DFT results

formula; symmetry; functional; remark; result
InSbS₄; P2/m; MACE-MPA-0+D3(BJ) (machine-learned potential); doubtful: it relaxed to a cell whose proportions differ from the given one's by over 8%; "polycrystalline shear modulus in the Voigt-Reuss-Hill approximation 21.43 GPa; Young's modulus (Voigt–Reuss–Hill average) 55.21 GPa; ν_VRH 0.288"
TaNiGa; F4̄3m; optB88-vdW; -; "polycrystalline shear modulus in the Voigt-Reuss-Hill approximation 88.03 GPa; Young's modulus (Voigt–Reuss–Hill average) 224.9 GPa; elastic stiffness coefficient c11 274.4 GPa; elastic stiffness coefficient c12 115.4 GPa; elastic stiffness coefficient c44 94.20 GPa"
ordered Zr₀.₅Hf₀.₅O₂; I4₁/a; PBEsol; -; "polycrystalline shear modulus in the Voigt-Reuss-Hill approximation 77.30 GPa; Young's modulus (Voigt–Reuss–Hill average) 205.1 GPa; elastic stiffness coefficient c11 485.5 GPa; elastic stiffness coefficient c12 129.8 GPa; elastic stiffness coefficient c13 67.87 GPa; elastic stiffness coefficient c33 322.9 GPa"
LuOs₂Si₂; I4/mmm; PET-OMAD-S (machine-learned potential); -; "polycrystalline shear modulus in the Voigt-Reuss-Hill approximation 68.65 GPa; Young's modulus (Voigt–Reuss–Hill average) 181.9 GPa; maximum zone-centre vibrational frequency of the computational cell 456.3 cm⁻¹; ν_VRH 0.325; polycrystalline P-wave velocity 4.577 km s⁻¹; v_t (polycrystal) 2.331 km s⁻¹"
Pb3SrO4; Cmmm; MACE-MPA-0 (machine-learned potential); -; "polycrystalline shear modulus in the Voigt-Reuss-Hill approximation 37.31 GPa; Young's modulus (Voigt–Reuss–Hill average) 98.21 GPa; maximum zone-centre vibrational frequency of the computational cell 373.2 cm⁻¹; ν_VRH 0.316; polycrystalline P-wave velocity 3.971 km s⁻¹; v_t (polycrystal) 2.060 km s⁻¹"
TaCuAl₂; P4/mmm; PET-OMAD-S (machine-learned potential); -; "polycrystalline shear modulus in the Voigt-Reuss-Hill approximation 74.95 GPa; Young's modulus (Voigt–Reuss–Hill average) 191.6 GPa; elastic stiffness coefficient c11 222.7 GPa; elastic stiffness coefficient c12 109.7 GPa; elastic stiffness coefficient c13 99.56 GPa; elastic stiffness coefficient c33 234.7 GPa"
Sc2AlIn3Se6; Cm; MACE-MPA-0 (machine-learned potential); -; "polycrystalline shear modulus in the Voigt-Reuss-Hill approximation 17.82 GPa; Young's modulus (Voigt–Reuss–Hill average) 45.80 GPa; maximum zone-centre vibrational frequency of the computational cell 260.1 cm⁻¹; ScInSe₂–AlInSe₂ mixing energy (R3m endmembers as reference) 17.07 meV atom⁻¹; ν_VRH 0.285; polycrystalline P-wave velocity 3.410 km s⁻¹"
ordered MoAs₀.₅P₀.₅; Pmc2₁; PET-OMAD-S (machine-learned potential); -; "polycrystalline shear modulus in the Voigt-Reuss-Hill approximation 93.82 GPa; Young's modulus (Voigt–Reuss–Hill average) 241.3 GPa; ν_VRH 0.286; polycrystalline P-wave velocity 6.170 km s⁻¹; v_t (polycrystal) 3.379 km s⁻¹; Debye temperature from elastic wave velocities 454.4 K"
Ca₄MgTe₅; Immm; SevenNet-l3i5+D3(BJ) (machine-learned potential); -; "polycrystalline shear modulus in the Voigt-Reuss-Hill approximation 21.13 GPa; Young's modulus (Voigt–Reuss–Hill average) 54.34 GPa; maximum zone-centre vibrational frequency of the computational cell 197.7 cm⁻¹; ν_VRH 0.286; polycrystalline P-wave velocity 3.935 km s⁻¹; v_t (polycrystal) 2.155 km s⁻¹"
TaNbSi2C4; P3m1; PET-OMat-S (machine-learned potential); -; "polycrystalline shear modulus in the Voigt-Reuss-Hill approximation 80.77 GPa; Young's modulus (Voigt–Reuss–Hill average) 211.8 GPa; elastic stiffness coefficient c11 335.4 GPa; elastic stiffness coefficient c12 125.5 GPa; elastic stiffness coefficient c13 87.11 GPa; elastic stiffness coefficient c33 412.6 GPa"
Ga₂Ge₂O₇; C2/m; SevenNet-0 (machine-learned potential); -; "polycrystalline shear modulus in the Voigt-Reuss-Hill approximation 46.13 GPa; Young's modulus (Voigt–Reuss–Hill average) 125.6 GPa; ν_VRH 0.362; polycrystalline P-wave velocity 6.456 km s⁻¹; v_t (polycrystal) 3.004 km s⁻¹; Debye temperature from elastic wave velocities 443.4 K"
AgNi₂Cu₃; P6/mmm; HSE12s; -; "polycrystalline shear modulus in the Voigt-Reuss-Hill approximation 51.28 GPa; Young's modulus (Voigt–Reuss–Hill average) 133.9 GPa; elastic stiffness coefficient c11 182.0 GPa; elastic stiffness coefficient c12 90.26 GPa; elastic stiffness coefficient c13 64.31 GPa; elastic stiffness coefficient c33 231.1 GPa"
TiAg2; P4/nmm; PBEsol; -; "polycrystalline shear modulus in the Voigt-Reuss-Hill approximation 36.22 GPa; Young's modulus (Voigt–Reuss–Hill average) 98.69 GPa; elastic stiffness coefficient c11 194.8 GPa; elastic stiffness coefficient c12 60.04 GPa; elastic stiffness coefficient c13 106.8 GPa; elastic stiffness coefficient c33 138.7 GPa"
L12 Pd₃Cu; -; EAM (force field); -; "polycrystalline shear modulus in the Voigt-Reuss-Hill approximation 50.62 GPa; Young's modulus (Voigt–Reuss–Hill average) 138.7 GPa; elastic stiffness coefficient c11 214.4 GPa; elastic stiffness coefficient c12 158.7 GPa; elastic stiffness coefficient c44 75.45 GPa; ν_VRH 0.370"
Cs₃SbF₆; R3; PET-MAD-S 1.6 (machine-learned potential); -; "polycrystalline shear modulus in the Voigt-Reuss-Hill approximation 5.60 GPa; Young's modulus (Voigt–Reuss–Hill average) 15.60 GPa; elastic stiffness coefficient c11 39.24 GPa; elastic stiffness coefficient c12 26.67 GPa; elastic stiffness coefficient c13 14.46 GPa; elastic stiffness coefficient c33 33.94 GPa"
Ca₂AuAg; P4/mmm; PET-OMAD-S (machine-learned potential); -; "polycrystalline shear modulus in the Voigt-Reuss-Hill approximation 22.01 GPa; Young's modulus (Voigt–Reuss–Hill average) 57.33 GPa; elastic stiffness coefficient c11 80.29 GPa; elastic stiffness coefficient c12 26.88 GPa; elastic stiffness coefficient c13 37.43 GPa; elastic stiffness coefficient c33 70.79 GPa"
CsCoO2; P4/nmm; MACE-MPA-0+D3(BJ) (machine-learned potential); not the ground state; "polycrystalline shear modulus in the Voigt-Reuss-Hill approximation 15.24 GPa; Young's modulus (Voigt–Reuss–Hill average) 41.78 GPa; elastic stiffness coefficient c11 84.52 GPa; elastic stiffness coefficient c12 82.28 GPa; elastic stiffness coefficient c13 30.89 GPa; elastic stiffness coefficient c33 61.37 GPa"
Ta₆NiPt; Pm3̄; MACE-MPA-0 (machine-learned potential); -; "polycrystalline shear modulus in the Voigt-Reuss-Hill approximation 96.17 GPa; Young's modulus (Voigt–Reuss–Hill average) 252.7 GPa; maximum zone-centre vibrational frequency of the computational cell 125.9 cm⁻¹; Ta₃Pt–Ta₃Ni mixing energy (Pm3̄n endmembers as reference) 12.55 meV atom⁻¹; ν_VRH 0.314; polycrystalline P-wave velocity 4.600 km s⁻¹"
Al₃NP₂; Imm2; PBEsol; -; "polycrystalline shear modulus in the Voigt-Reuss-Hill approximation 57.16 GPa; Young's modulus (Voigt–Reuss–Hill average) 146.1 GPa; ν_VRH 0.278; H_V (empirical estimate) 8.631 GPa; polycrystalline P-wave velocity 8.390 km s⁻¹"
Ga₇P₅Sb₂; R3m; PBEsol; -; "polycrystalline shear modulus in the Voigt-Reuss-Hill approximation 40.72 GPa; Young's modulus (Voigt–Reuss–Hill average) 102.5 GPa; elastic stiffness coefficient c11 128.4 GPa; elastic stiffness coefficient c12 45.63 GPa; elastic stiffness coefficient c13 34.98 GPa; elastic stiffness coefficient c33 147.6 GPa"
Ba₂AuCuAl₆; R3̄m; PET-OMat-S (machine-learned potential); -; "polycrystalline shear modulus in the Voigt-Reuss-Hill approximation 20.34 GPa; Young's modulus (Voigt–Reuss–Hill average) 54.32 GPa; elastic stiffness coefficient c11 88.02 GPa; elastic stiffness coefficient c12 48.05 GPa; elastic stiffness coefficient c13 31.47 GPa; elastic stiffness coefficient c33 96.27 GPa"
Ba₂ScSnO₆; Fm3̄m; SevenNet-l3i5 (machine-learned potential); -; "polycrystalline shear modulus in the Voigt-Reuss-Hill approximation 66.58 GPa; Young's modulus (Voigt–Reuss–Hill average) 170.7 GPa; elastic stiffness coefficient c11 228.3 GPa; elastic stiffness coefficient c12 81.69 GPa; elastic stiffness coefficient c44 62.44 GPa; ν_VRH 0.282"
LaSeCl; F-43m; vdW-DF-C09; -; "polycrystalline shear modulus in the Voigt-Reuss-Hill approximation 18.79 GPa; Young's modulus (Voigt–Reuss–Hill average) 51.24 GPa; elastic stiffness coefficient c11 114.3 GPa; elastic stiffness coefficient c12 36.62 GPa; elastic stiffness coefficient c44 11.01 GPa"
Cu₂ZnSnS₂TeSe; Cm; MACE-MPA-0 (machine-learned potential); -; "polycrystalline shear modulus in the Voigt-Reuss-Hill approximation 19.42 GPa; Young's modulus (Voigt–Reuss–Hill average) 52.01 GPa; maximum zone-centre vibrational frequency of the computational cell 279.9 cm⁻¹; Cu₂ZnSnS₂Se₂–Cu₂ZnSnS₂Te₂ mixing energy (Fmm2 endmembers as reference) 4.605 meV atom⁻¹; ν_VRH 0.339; polycrystalline P-wave velocity 3.928 km s⁻¹"